First-principles data

Y3NiZn3 (space group Imm2) by r2SCAN meta-GGA -> volume 21.4 Å³ per atom